Formula, Symmetry, Method, Calculated energy gap [eV]
Co3Pt7, C2/m, r2SCAN, 0.0
rhombohedral Mn2Fe5Be6, No. 166, PBEsol, 0.0